First-principles data

Crystal & Symmetry & Case & Functional & Remark & Result & measured \\
\hline
molybdenum nickel germanide MoNiGe & Pnma, orthorhombic & - & PBEsol & without LO-TO splitting & highest zone-center phonon frequency 308 cm⁻¹ & - \\
ordered W0.2Mo0.8 & C2/m, monoclinic & - & LDA & - & density of states within about 0.2 eV of the Fermi level 0.624 states/eV per atom & - \\
Ca4AsS2Cl & I4/mmm, tetragonal & - & PBEsol & without LO-TO splitting & highest zone-center phonon frequency 235 cm⁻¹ & - \\
Nb2Pt intermetallic & I4/mcm, tetragonal & in the Nb2Co lattice & TM & - & calculated band gap 0.00 eV & unstrained Nb2Pt (P42/mnm): band gap = 0 eV (a metal, no gap) \\
HfTiZnIn & P4mm & - & MS-B86bl & - & density of states within about 0.2 eV of the Fermi level 0.976 states/eV per atom; mean Fermi velocity 2.654 10⁵ m/s & - \\
AlBN2 & Pmc21 & at 4 GPa & HSE06+BSE & - & binding energy of the lowest direct exciton 0.399 eV; energy of the lowest bright exciton 5.771 eV; refractive index at 589 nm with excitons 2.196 & - \\
L10 MnPd & P4/mmm & -2.25% uniaxial strain along [110] & PBEsol+DMFT & - & largest lasting moment of a d shell in the paramagnet 3.966 μB; largest instantaneous moment of a d shell 4.044 μB & - \\
aluminum tin sulfide Al2SnS & I-42d, tetragonal & - & LDA & - & lowest optical phonon at the zone centre (negative if imaginary) 69.27 cm⁻¹ & - \\
ordered PbCdS1.5Se0.5 & R-3m, rhombohedral & - & LDA & - & formation energy -0.57 eV per atom & - \\
BaMg3O4 & Pm-3m & - & PBEsol & - & volume 13.4 Å³ per atom & - \\
NiCo & Fddd & - & r2SCAN & - & volume 10.6 Å³ per atom & - \\
XA-type Fe2CoSi & - & - & AM05 & - & volume 10.5 Å³ per atom & - \\